Simulation summary

At the r²SCAN level, SnRh₂Ba (R-3m) (-1.5% [0001] uniaxial strain) shows a lowest optical phonon at the zone centre (negative if imaginary) of 57.53 cm⁻¹.